Calculated properties

Within DFT-PBEsol, the (100) surface of VPd2NiGe2 (space group P21/m) (6.2 Å film) is found to have a theoretical VBM–CBM gap of 0.00 eV. The (100) surface of Ni6GeTe2 (space group I4mm) (7.4 Å film) was studied in DFT-PBEsol, where its theoretical VBM–CBM gap equals 0.00 eV. YScGe2(110) surface (space group Pmc21) (9.4 Å thin film) was studied in hybrid DFT (HSE06), where its theoretical VBM–CBM gap equals 0.00 eV. Sr2VN3(001) surface (space group C2/c) (12.2 Å thin film) was studied in r2SCAN+rVV10, where its theoretical VBM–CBM gap equals 1.94 eV. Within DFT (LDA), Pd3Ni(0001) surface (space group P63/mmc) (4.4 Å thin film) is found to have a theoretical VBM–CBM gap of 0.00 eV. Y5SnSe4(100) surface (space group I4/m) (13.7 Å thin film) was studied in HISS, where its theoretical VBM–CBM gap equals 0.00 eV. Within hybrid DFT (HSE06), Sr3SSe2(11-20) surface (space group P-3m1) (6.5 Å thin film) is found to have a theoretical VBM–CBM gap of 1.99 eV. NaLiTa2S4(11-20) surface (space group P-3m1) (8.3 Å thin film) was studied in hybrid DFT (HSE06), where its theoretical VBM–CBM gap equals 0.55 eV. Within mBEEF, a (001) film of Sc3Se (about 8 Å thick, with In for the outermost Sc) is found to have a theoretical VBM–CBM gap of 0.00 eV. A (0001) film of CrAl3 (about 9 Å thick) was studied in DFT-PBEsol, where its theoretical VBM–CBM gap equals 0.00 eV. Experiment gives HgI2 (alpha, tetragonal) a band gap of 2.13 eV. Within HSE06+D3, HgI2 (space group I41/amd) is found to have a theoretical VBM–CBM gap of 2.24 eV. Cd4ZnSe5 (space group I-4) was studied in B1WC, where its theoretical VBM–CBM gap equals 1.46 eV.